| Crystal | Symmetry | System | Theory | Remark | Substitution energy [eV] |
|---|---|---|---|---|---|
| SrSnO$_{3}$ | #74 | Ge on the Sn site, 1 of 6 replaced | r2SCAN+rVV10 | doubtful: it includes the strain energy of another functional's geometry | 0.42 |
| LuMn$_{6}$Sn$_{6}$ | #191 | Sb on the Sn site (site 2 of 3), 1 of 18 replaced | DFT-PBEsol | - | 0.05 |
| K$_{5}$PdO$_{2}$I | #123 | Ba on the K site (14-fold site), 1 of 20 replaced | DFT-HSE06 | - | -0.53 |
| MgLa$_{2}$Pd$_{3}$As$_{4}$ | #115 | Li on the Mg site, 1 of 4 replaced | DFT-PBEsol | - | -0.36 |
| PdFeCl4 | I-4 | Cr substituting for Fe, 1 in 4 | DFT-PBEsol | - | 0.24 |
| Sr$_{2}$Ag$_{4}$BiSb$_{3}$ | #115 | Ge on the Sb site (4-fold site), 1 of 12 replaced | r2SCAN+SOC | doubtful: it includes the strain energy of another functional's geometry | 0.33 |
| BaCu | #166 | Sr on the Ba site, 1 of 14 replaced | DFT-PBEsol | - | -0.05 |
| Sr$_{2}$ZrAlO$_{6}$ | #225 | W on the Zr site, 1 of 4 replaced | DFT-PBEsol | - | -1.10 |
| ScNi9Ge2 | P4/mmm | Si substituting for Ge, 1 in 8 | DFT-HSE06 | - | -0.59 |
| Ag$_{2}$GaAlO$_{4}$ | #82 | Zn on the Ga site, 1 of 4 replaced | MACE-MPA-0 (machine-learned potential) | - | 2.09 |
| A15 Cr$_{3}$Ir | - | Sn on the Ir site, 1 of 8 replaced | OFR2 | doubtful: it includes the strain energy of another functional's geometry | 1.27 |
| CaB2GeO6 | R-3 | In substituting for Ge, 1 in 4 | MACE-MPA-0 (machine-learned potential) | - | 1.02 |
| ZrP$_{2}$O$_{7}$ | #58 | As on the P site, 1 of 8 replaced | DFT-HSE06 | doubtful: two programs disagree under PBEsol | 4.08 |
| rhombohedral BaBiO$_{3}$ | - | Sr on the Ba site, 1 of 6 replaced | DFT-PBEsol | - | 0.17 |
| SiSSe | #2 | Cl on the S site, 1 of 12 replaced | r2SCAN+D3(BJ) | - | 0.86 |
| In$_{4}$AlSb$_{5}$ | #82 | Cd on the Al site, 1 of 4 replaced | optB88-vdW | doubtful: it includes the strain energy of another functional's geometry | 0.70 |